the gas-phase reaction of Mo(CH<sub>2</sub>CHCHCH<sub>2</sub>)<sub>2</sub> with CH<sub>3</sub>CH<sub>2</sub>I giving the oxidative-addition product Mo(CH<sub>2</sub>CHCHCH<sub>2</sub>)<sub>2</sub>(C<sub>2</sub>H<sub>5</sub>)I was studied in ωB97X-D3(BJ) (remark: the path may end in a higher isomer of the product), where its Hirshfeld charge on the Mo in the product equals 0.49 e.